Calculated properties

AgTeO (#1) by DFT (PBEsol) -> average volume per atom 19.4 A^3/atom
AgCoTe₄ (#10) by r2SCAN meta-GGA -> average volume per atom 25.9 A^3/atom